| Compound | Space group | Case | Method | Remark | Electron work function [eV] |
|---|---|---|---|---|---|
| Ag2Te3 | Immm | (010) surface, 13.0 Å film | HSE06 | doubtful | 3.8 |